| formula | case | functional | remark | 0 K thermochemical limit for the reaction [eV] |
|---|---|---|---|---|
| gas-phase negative ion formation via e⁻ + WClBr4 → WClBr3 + Br⁻ | - | PBE0-D3(BJ)//ωB97X-D3(BJ) | not checked against measurements | -1.15 |
| gas-phase negative ion formation via e⁻ + SOF → SF + O⁻ | - | CCSD(T)//ωB97X-D3(BJ) | not checked against measurements | 3.90 |
| gas-phase dissociative electron attachment e⁻ + SnF4(SMe2) → SnF4⁻ + Me2S | - | PBE0-D3(BJ)//ωB97X-D3(BJ) | not checked against measurements | -1.46 |
| gas-phase dissociative electron attachment e⁻ + dmp → (CH3)2NCH2CH2⁻ + CH2 | parent molecule: 3-dimethylaminopropyl radical | ωB97M-V//ωB97X-D3(BJ) | not checked against measurements | 4.00 |
| gas-phase ion-pair dissociation e⁻ + WF2(OH) → WF(OH)⁺ + F⁻ + e⁻ | - | PBE0-D3(BJ)//ωB97X-D3(BJ) | not checked against measurements; a ground state's spin is unsure | 9.73 |
| gas-phase dissociative ionization e⁻ + SnH2(NMe2) → SnH2 + NMe2⁺ + 2 e⁻ | - | r2SCAN-D4//ωB97X-D3(BJ) | not checked against measurements; a ground state's spin is unsure; the ion is taken intact, though it has a lower isomer | 10.24 |
| gas-phase dissociative attachment (e + ZrCl3(NC4H8) → NC4H8⁻ + ZrCl3) | ligand: pyrrolidino | PBE0-D3(BJ)//ωB97X-D3(BJ) | not checked against measurements | 3.31 |
| electron-induced fragmentation of a free Be(OH) molecule into a singly charged beryllium cation, neutral OH and 2 outgoing electrons | - | CCSD(T)//ωB97X-D3(BJ) | not checked against measurements | 13.79 |
| the gas-phase dissociative electron attachment e⁻ + TaF5(NHMe2) → TaF4(NHMe2) + F⁻ | - | ωB97M-V//ωB97X-D3(BJ) | not checked against measurements | 2.95 |
| dissociative ionization of gaseous HfCl3 into HfCl2 + Cl⁺ + 2 e⁻ by electron impact | - | B2GP-PLYP-D3(BJ)//ωB97X-D3(BJ) | not checked against measurements; spin-contaminated | 18.10 |
| gas-phase ion-pair formation e⁻ + SiCl3(NMe2) → SiCl3⁻ + NMe2⁺ + e⁻ | - | ωB97M-V//ωB97X-D3(BJ) | not checked against measurements; a ground state's spin is unsure; the ion is taken intact, though it has a lower isomer | 10.01 |
| gas-phase dissociative electron attachment e⁻ + BCl2(StBu) → BCl2 + StBu⁻ | - | B2GP-PLYP-D3(BJ)//ωB97X-D3(BJ) | not checked against measurements | 2.40 |
| gas-phase ion-pair dissociation e⁻ + GeF2I2 → GeFI2⁺ + F⁻ + e⁻ | - | CCSD(T)//ωB97X-D3(BJ) | not checked against measurements | 9.71 |
| gas-phase dissociative ionization e⁻ + InH2Ph → InHPh⁺ + H + 2 e⁻ | - | r2SCAN-D4//ωB97X-D3(BJ) | not checked against measurements | 9.11 |
| gas-phase dissociative ionization e⁻ + InMe(NiPr2) → InMe⁺ + NiPr2 + 2 e⁻ | - | PBE0-D3(BJ)//ωB97X-D3(BJ) | not checked against measurements | 8.29 |
| gas-phase dissociative ionization e⁻ + SiH(OEt)2 → Si(OEt)2⁺ + H + 2 e⁻ | - | r2SCAN-D4//ωB97X-D3(BJ) | not checked against measurements | 9.94 |